HfPtZnCu (I-4m2) / DFT (r2SCAN) / density of states N(E) averaged over approximately EF ± 0.2 eV: 0.430 states/eV per atom / Fermi velocity averaged over the Fermi surface: 4.912 10⁵ m/s / polarization-averaged intraband plasma energy: 4.385 eV / basal-plane Drude plasma energy ħω_p: 5.013 eV / unscreened plasma frequency along c: 2.722 eV / ρ × λ (directional average): 13.83 10⁻¹⁶ Ω m²
Ga2Al2NSb3 (Cm) / DFT (LDA) / density of states N(E) averaged over approximately EF ± 0.2 eV: 0.137 states/eV per atom
TiGe2 (P6222) / vdW-DF3-opt1 / density of states N(E) averaged over approximately EF ± 0.2 eV: 0.459 states/eV per atom
MgPtPd2 (P4/mmm) / DFT (r2SCAN) / density of states N(E) averaged over approximately EF ± 0.2 eV: 0.874 states/eV per atom / polarization-averaged intraband plasma energy: 6.194 eV / basal-plane Drude plasma energy ħω_p: 5.905 eV / unscreened plasma frequency along c: 6.735 eV / ρ × λ (directional average): 7.162 10⁻¹⁶ Ω m² / product of resistivity and electron mean free path in the ab plane: 7.706 10⁻¹⁶ Ω m²
Ba2ScO3 (Immm) / DFT (r2SCAN) / density of states N(E) averaged over approximately EF ± 0.2 eV: 0.122 states/eV per atom
CsCl-type CoSi, -1.5% biaxial strain in the (001) plane / hybrid DFT (HSE06) / density of states N(E) averaged over approximately EF ± 0.2 eV: 0.095 states/eV per atom / spin polarisation of the electronic states near the Fermi level: 49.34 % / max. atomic spin moment ms: 1.075 μ_B / E_strained − E_unstrained: 4.254 meV/atom / mean in-plane normal stress in the tension-positive convention: -4.894 GPa
Mo3AlGa2Sb3 (Fmm2), -2.4% biaxial strain in the (100) plane, other dimensions held / hybrid DFT (HSE06) / density of states N(E) averaged over approximately EF ± 0.2 eV: 0.055 states/eV per atom / E_strained − E_unstrained: 27.80 meV/atom / mean in-plane normal stress in the tension-positive convention: -11.74 GPa
SnCdS2 (Pmmm) / r2SCAN+rVV10 / density of states N(E) averaged over approximately EF ± 0.2 eV: 0.152 states/eV per atom / Fermi velocity averaged over the Fermi surface: 7.506 10⁵ m/s
CoRh4Ti5 (P4/mmm) / DFT (r2SCAN) / density of states N(E) averaged over approximately EF ± 0.2 eV: 1.226 states/eV per atom
Rb4PbP2 (R-3m) / DFT (r2SCAN) / density of states N(E) averaged over approximately EF ± 0.2 eV: 1.222 states/eV per atom
Cu7Ge (Fm-3m) / BEEF-vdW / density of states N(E) averaged over approximately EF ± 0.2 eV: 0.268 states/eV per atom / VRH shear modulus G: 41.24 GPa / E_VRH: 110.6 GPa / C11: 145.6 GPa / C12: 100.8 GPa / C44: 61.99 GPa
ZrWGe2Si2 (C2/m) / AM05 / density of states N(E) averaged over approximately EF ± 0.2 eV: 0.299 states/eV per atom